Simulation summary

With PBE+D3, we obtain for 3C-SiC [F4̄3m] a ΔE relative to R3m of -1.06 meV/atom.